First-principles data

At the DD-r2SCANH with spin-orbit coupling level, Cs2BeGeO4 (F-43m) shows a difference between the lowest direct and fundamental band gaps (E_dir − E_g) in DD-r2SCANH of 0.00 eV.

According to a learned potential, harmonic, on a structure that the potential relaxed and DFT didn't, CaLaGe3 (Cmcm) has a wavenumber of the lowest-lying q = 0 optical phonon computed with an ML potential (negative for an unstable mode) of 45 cm⁻¹, a maximum phonon frequency at Γ from a machine-learned interatomic potential (no NAC) of 229 cm⁻¹, a lowest cell-doubling zone-boundary phonon frequency (MLIP, imaginary modes shown as negative) of 26 cm⁻¹, an imaginary soft-mode frequency from an ML potential (most negative value, 0 if none) of 0 cm⁻¹, a highest phonon wavenumber calculated with a machine-learning force field of 231 cm⁻¹ and an average phonon frequency from a machine-learning interatomic potential of 137 cm⁻¹.